We ran PBE on a neutral C vacancy (site 1 of 2) in MgHgB4C4 (P2/m) (40-atom cell) and found that its average outward movement of the atoms coordinating the defect site is 0.505 Å and its maximum host-atom displacement is 0.802 Å.
When the (100) surface of AuCuSn8 (No. 21) (thickness t = 13.3 Å) is calculated with PBE (remark: doubtful), the mean density of states in a window of roughly ±0.2 eV centred on EF is 0.470 states/eV per atom.
When a neutral Ge-on-Sn antisite defect (4-fold site) in Sn2GeSiO8 (No. 82) (vs. pure elements, 24 atoms/cell) is calculated with SCAN (remark: doubtful: it includes the strain energy of another functional's geometry), the defect formation energy is 1.5 eV.
When Ga3Al3PAs5 (No. 156) is calculated with LDA, the a-axis length is 3.959 Å and the cell parameter along the c axis is 19.35 Å.
We ran PBEsol on a neutral Hf vacancy (site 1 of 3) in Hf3NbS8 (P2/m) (24-atom cell, from the pure elements) (remark: doubtful: it includes the strain energy of another functional's geometry) and found that its defect formation energy is 8.8 eV.
We ran revPBE on the (111) surface of Ni (nickel) (thickness t = 4.0 Å) (remark: doubtful: it includes the strain energy of another functional's geometry) and found that its surface energy γ is 1.7 J/m2. Measurements on Ni (Fm-3m) find a mean surface energy of 2.28 J/m².
We ran r2SCAN on Y3LuO6 (No. 8) and found that its volume per atom is 13 A^3/atom.
When NbMoS4 (C2/m) is calculated with PBE+D3(BJ), the mean interlayer d-spacing is 5.936 Å.
When the (100) surface of Cd2HgTe3 (I-4m2) (7.1 Å film) is calculated with PBE, the electron affinity (EA) is 4.0 eV.
When the (100) surface of In4GaSb5 (No. 44) (thickness t = 9.1 Å) is calculated with WC, the calculated smallest valence-to-conduction band gap at the same k-point is 0.740 eV. When bulk Ga0.2In0.8Sb (alloy, F-43m) is measured, the band gap is 0.23 eV (polycrystal, 300 K, electrical and optical).
When a neutral Si-on-Sn antisite in GeSi2C2Sn (P3m1) (24-atom cell, from the pure elements) is calculated with PET-OMAD-S (machine-learned potential), the defect formation energy is -1.1 eV.
We ran HSEsol on GaAl4Sb5 (No. 160) and found that its calculated smallest valence-to-conduction band gap at the same k-point is 1.318 eV. Experiment gives Al0.8Ga0.2Sb (alloy, F-43m) a band gap of 1.49 eV (300 K, cast ingot, p-type 8.6e17 to 2.8e18 cm-3, optical).